DFT results

formula  case  functional  remark  result
aqueous silicon nitride etch step in which water breaks the Si-N bond of the model cluster Si(NH$_{2}$)$_{3}$-NHSiH$_{3}$ with the help of ethylene diamine  3 further explicit waters, etchant at 1 mol/L, associative path  ωB97M-V/SMD//B3LYP-D4  this method missed its lab check  electronic energy ΔE of the third reaction intermediate (adduct) measured from the separated reactants -79.5 kJ mol⁻¹; electronic energy of the fourth saddle point (hydrogen transfer) measured from the separated-reactant limit -4.0 kJ mol⁻¹; relative electronic energy of intermediate 4 (adduct, separated reactants = 0) -23.7 kJ mol⁻¹; electronic energy of the fifth transition state relative to the separated reactants (H transfer) -26.9 kJ/mol; electronic energy of the fifth intermediate (adduct) relative to the separated reactants -47.2 kJ mol⁻¹; electronic energy of the sixth transition state relative to the separated reactants (Si-N breaks) -34.9 kJ/mol
Si–N bond cleavage by aqueous OH⁻ in the silicon nitride cluster model Si(NH$_{2}$)F$_{2}$-N(SiH$_{3}$)$_{2}$  3 further explicit waters, etchant at 1 mol/L, associative path  ωB97M-V/SMD//B3LYP-D4  this method missed its lab check  electronic energy ΔE of the third reaction intermediate (adduct) measured from the separated reactants -150.4 kJ mol⁻¹; electronic energy of the fourth saddle point (hydrogen transfer) measured from the separated-reactant limit -91.0 kJ mol⁻¹; relative electronic energy of intermediate 4 (adduct, separated reactants = 0) -94.5 kJ mol⁻¹; electronic energy of TS5 (Si–N bond cleavage) relative to the separated reactants -85.1 kJ mol⁻¹; product complex (PC) electronic energy relative to infinitely separated reactants -157.1 kJ mol⁻¹
aqueous-phase Ge–O bond scission by HF + H$_{3}$O⁺ in the GeO$_{2}$ model cluster Ge(OH)F$_{2}$-OGe(OH)$_{3}$  3 further explicit waters, etchant at 1 mol/L, its parts already together, associative path  ωB97M-V/SMD//B3LYP-D4  this method missed its lab check  electronic energy ΔE of the third reaction intermediate (adduct) measured from the separated reactants -99.1 kJ mol⁻¹; electronic energy of the fourth transition state relative to the separated reactants (Ge-O breaks and H transfer) -68.5 kJ/mol; product complex (PC) electronic energy relative to infinitely separated reactants -86.9 kJ mol⁻¹
aqueous cleavage of the Sb-O bond of Sb(OH)2-OSb(OH)2 (a cluster model of the native oxide of a III-V compound of Sb) by water  3 further explicit waters, in pure water, associative path  ωB97M-V/SMD//B3LYP-D4  this method missed its lab check  electronic energy ΔE of the third reaction intermediate (adduct) measured from the separated reactants -31.5 kJ mol⁻¹; product complex (PC) electronic energy relative to infinitely separated reactants -32.0 kJ mol⁻¹
Si(OH)$_{3}$–SnH$_{3}$ + H2O (aqueous Si–Sn cleavage, SiGeSn cluster model)  3 further explicit waters, in pure water, associative path  ωB97M-V/SMD//B3LYP-D4  this method missed its lab check  electronic energy of the third intermediate relative to the separated reactants (with the bond broken and a new group on the center) -7.9 kJ/mol; electronic energy of the fourth transition state relative to the separated reactants (Si-O breaks and H transfer) 2.5 kJ/mol; electronic energy of the fourth intermediate relative to the separated reactants (with the bond broken and a new group on the center) -38.9 kJ/mol; electronic energy of the fifth transition state relative to the separated reactants (H transfer) -13.3 kJ/mol; product complex (PC) electronic energy relative to infinitely separated reactants -124.1 kJ mol⁻¹
the aqueous cleavage of the Si-N bond of SiF3-N(SiH3)2 (a cluster model of silicon nitride) by HF2⁻  3 further explicit waters, etchant at 1 mol/L, associative path  ωB97M-V/SMD//B3LYP-D4  this method missed its lab check  electronic energy ΔE of the third reaction intermediate (adduct) measured from the separated reactants -150.1 kJ mol⁻¹; electronic energy of the fourth transition structure (breaking of the Si–N bond) measured from the reactants at infinite separation -121.4 kJ mol⁻¹; product complex (PC) electronic energy relative to infinitely separated reactants -152.6 kJ mol⁻¹
splitting of the germanium–oxygen bond of Ge(OH)$_{2}$F-OSiH$_{3}$, a cluster mimicking the oxide formed from SiGe, by a water molecule in aqueous solution  3 further explicit waters, in pure water, associative path  ωB97M-V/SMD//B3LYP-D4  this method missed its lab check  electronic energy ΔE of the third reaction intermediate (adduct) measured from the separated reactants -40.6 kJ mol⁻¹; electronic energy of the fourth transition structure (breaking of the Ge–O bond) measured from the reactants at infinite separation -30.7 kJ mol⁻¹; product complex (PC) electronic energy relative to infinitely separated reactants -36.4 kJ mol⁻¹
NH$_{3}$-mediated Si–N bond cleavage in the Si(OH)$_{3}$-NHSiH$_{3}$ cluster model of SiN_x in water  3 further explicit waters, etchant at 1 mol/L, associative path  ωB97M-V/SMD//B3LYP-D4  this method missed its lab check  electronic energy ΔE of the third reaction intermediate (adduct) measured from the separated reactants -31.0 kJ mol⁻¹; electronic energy of the fourth transition structure (breaking of the Si–N bond) measured from the reactants at infinite separation -13.9 kJ mol⁻¹; product complex (PC) electronic energy relative to infinitely separated reactants -34.1 kJ mol⁻¹
the aqueous cleavage of the Si-N bond of Si(OH)3-NHSiH3 (a cluster model of silicon nitride) by F⁻  3 further explicit waters, etchant at 1 mol/L, associative path  ωB97M-V/SMD//B3LYP-D4  this method missed its lab check  electronic energy ΔE of the third reaction intermediate (adduct) measured from the separated reactants -32.9 kJ mol⁻¹; electronic energy of the fourth transition structure (breaking of the Si–N bond) measured from the reactants at infinite separation -29.0 kJ mol⁻¹; product complex (PC) electronic energy relative to infinitely separated reactants -70.6 kJ mol⁻¹
the aqueous cleavage of the Si-O bond of SiF3-OSi(OH)3 (a cluster model of SiO2) by HF with H3O⁺  3 further explicit waters, etchant at 1 mol/L, its parts already together, associative path  ωB97M-V/SMD//B3LYP-D4  this method missed its lab check  electronic energy ΔE of the third reaction intermediate (adduct) measured from the separated reactants -68.1 kJ mol⁻¹; electronic energy of the fourth transition structure (breaking of the Si–O bond) measured from the reactants at infinite separation -45.6 kJ mol⁻¹; product complex (PC) electronic energy relative to infinitely separated reactants -52.4 kJ mol⁻¹
the aqueous cleavage of the Sc-O bond of Sc(OH)2(H2O)-OSc(OH)2(H2O) (a cluster model of Sc2O3) by HF2⁻  3 further explicit waters, etchant at 1 mol/L, a path on which the metal first binds the new group  ωB97M-V/SMD//B3LYP-D4  this method missed its lab check; includes the metal's uptake of water; the metal may hold too few waters; forms with a further bridge, which can be much lower, were left out  electronic energy of the third intermediate relative to the separated reactants (with the bond whole and a new group other than water on the metal) -206.6 kJ/mol; electronic energy of the fourth transition structure (breaking of the Sc–O bond) measured from the reactants at infinite separation -189.6 kJ mol⁻¹; product complex (PC) electronic energy relative to infinitely separated reactants -201.2 kJ mol⁻¹
the aqueous cleavage of the Zr-O bond of Zr(OH)3-OZr(OH)3 (a cluster model of ZrO2) by two HF  3 further explicit waters, etchant at 1 mol/L, its parts already together, a path on which the metal first binds the new group  ωB97M-V/SMD//B3LYP-D4  this method missed its lab check; includes the metal's uptake of water; the metal may hold too few waters; forms with a further bridge, which can be much lower, were left out  electronic energy of the third intermediate relative to the separated reactants (with the bond whole and a new group other than water on the metal) -223.6 kJ/mol; electronic energy of the fourth transition structure (breaking of the Zr–O bond) measured from the reactants at infinite separation -213.7 kJ mol⁻¹; product complex (PC) electronic energy relative to infinitely separated reactants -220.4 kJ mol⁻¹
aqueous cleavage of the Si-O bond of Si(OH)3-OGe(OH)3 (a cluster model of SiGe's oxide) by water (helped by H3PO4)  3 further explicit waters, etchant at 1 mol/L, associative path  ωB97M-V/SMD//B3LYP-D4  this method missed its lab check  electronic energy ΔE of the third reaction intermediate (adduct) measured from the separated reactants -11.6 kJ mol⁻¹; electronic energy of the fourth transition structure (breaking of the Si–O bond) measured from the reactants at infinite separation -6.2 kJ mol⁻¹; product complex (PC) electronic energy relative to infinitely separated reactants -52.6 kJ mol⁻¹
reaction Al(OH)$_{2}$(H$_{2}$O)-OAl(OH)$_{2}$(H$_{2}$O) + HO$_{2}$⁻ (aq, Al-O cleavage, anion O-O bond kept, Al$_{2}$O$_{3}$ cluster model)  3 further explicit waters, etchant at 1 mol/L, a path on which the metal first binds the new group  ωB97M-V/SMD//B3LYP-D4  this method missed its lab check; includes the metal's uptake of water; the metal may hold too few waters; forms with a further bridge, which can be much lower, were left out  electronic energy of the third intermediate relative to the separated reactants (with the bond whole and a new group other than water on the metal) -132.9 kJ/mol; electronic energy of the fourth transition structure (breaking of the Al–O bond) measured from the reactants at infinite separation -98.6 kJ mol⁻¹; product complex (PC) electronic energy relative to infinitely separated reactants -116.0 kJ mol⁻¹
Si-N bond breaking by H2O (aqueous, Si3N4 cluster model Si(NH$_{2}$)$_{2}$F-NHSiH$_{3}$)  4 further explicit waters, in pure water, associative path  ωB97M-V/SMD//B3LYP-D4  this method missed its lab check  electronic energy ΔE of the third reaction intermediate (adduct) measured from the separated reactants -98.2 kJ mol⁻¹; electronic energy of the fourth saddle point (hydrogen transfer) measured from the separated-reactant limit -30.7 kJ mol⁻¹; relative electronic energy of intermediate 4 (adduct, separated reactants = 0) -44.6 kJ mol⁻¹; electronic energy of the fifth transition state relative to the separated reactants (H transfer) -42.7 kJ/mol; electronic energy of the fifth intermediate (adduct) relative to the separated reactants -70.9 kJ mol⁻¹; electronic energy of the sixth transition state relative to the separated reactants (Si-N breaks) -54.2 kJ/mol
the aqueous cleavage of the Ge-O bond of Ge(OH)3-OGe(OH)3 (a cluster model of GeO2) by NH3  3 further explicit waters, etchant at 1 mol/L, associative path  ωB97M-V/SMD//B3LYP-D4  this method missed its lab check  electronic energy ΔE of the third reaction intermediate (adduct) measured from the separated reactants -51.7 kJ mol⁻¹; electronic energy of the fourth transition structure (breaking of the Ge–O bond) measured from the reactants at infinite separation -50.4 kJ mol⁻¹; product complex (PC) electronic energy relative to infinitely separated reactants -79.1 kJ mol⁻¹